Simulation summary

At the r²SCAN level, Ir2CoTa (P4/mmm) (remark: metallic, and in good metals electrons carry most of the heat) shows a B/G ratio of 1.76, a longitudinal speed of sound of 5.17 km s⁻¹, a sound velocity vT (shear mode) of 2.94 km s⁻¹, an average acoustic velocity of 3.27 km s⁻¹, a Debye temperature θD of 403 K and a κ_min of 1.1 W/(m·K).